DFT results

Calculations on AlGaBaTe4(100) in No. 125 (4.2 Å slab) with r2SCAN+D4 (remark: doubtful: it includes the strain energy of another functional's geometry) yield a surface energy per unit area of 0.3 J m⁻².
With MS-B86bl, we obtain for Pd2Bi in Cmc21 (remark: doubtful: it includes the strain energy of another functional's geometry) a ΔEf of -0.2 eV atom⁻¹.
Calculations on LaRh6In5 in Cmmm with HSE06 yield a N(E) within ~0.4 eV of EF of 0.279 states/eV per atom.
With r2SCAN, we obtain for substitutional phosphorus on the selenium site (P_Se) (site 5 of 5) in Cd3Mg3Se5Te in No. 156 (substitution level 1/20) a unit-cell edge length a of 4.326 Å, a c lattice constant of 21.10 Å, a mean dopant-site bond length (CN = 4) of 2.512 Å and a change in cell volume per atom of -0.304 %.
With PBEsol, we obtain for In2RhMg(001) in No. 63 (16.8 Å slab) a theoretical bandgap energy of 0.0 eV.
Calculations on substitutional tin on the iridium site (Sn_Ir) in B2 AlIr in No. 221 (substitution level 1/16) with OFR2 yield a N(E) within ~0.4 eV of EF of 0.387 states/eV per atom.
Calculations on InPd7Ge2(100) in No. 139 (4.0 Å slab) with r2SCAN yield a mean NN distance of 2.531 Å, a film thickness measured between the outermost atomic centers of 2.161 Å and a minimum nearest-neighbour distance of 2.451 Å.
Calculations on GaPdLaN in No. 129 with HSE06 yield a N(E) within ~0.4 eV of EF of 0.278 states/eV per atom.
With r2SCAN, we obtain for I substituting for Te in MgPd7Te2 in Fmmm (1 in 6) a substitutional energy of 1.0 eV.
Calculations on Ti5Se4(110) in No. 87 (6.8 Å slab) with r2SCAN yield a mean NN distance of 2.566 Å, a film thickness measured between the outermost atomic centers of 4.516 Å and a minimum nearest-neighbour distance of 2.539 Å.
Calculations on AlFe2Hf in No. 71 with HSEsol yield a theoretical bandgap energy of 0.0 eV.
Calculations on substitutional sulfur on the oxygen site (S_O) (3-fold site) in orthorhombic copper germanate (substitution level 1/18) with PBEsol+DMFT (remark: not the ground state) yield a largest paramagnetic-state d-shell local moment at long times of 0.916 μ_B and a largest unscreened (instantaneous) d-shell local moment of 0.967 μ_B.